When the second transition state in the aqueous cleavage of the Si-O bond of Si(OH)F2-OSiH3 (a cluster model of SiO2) by HF2⁻ (2 further explicit waters, etchant at 1 mol/L, associative path; at this point: Si-F forms and 3 H transfers) is calculated with B3LYP-D4/C-PCM, the Si(central)–O(leaving) bond length is 1.701 Å, the magnitude of the imaginary wavenumber is 219 cm^-1, the internuclear distance of the nascent Si–F bond is 2.146 Å and the bond angle between the attacking and departing groups is 176 degrees.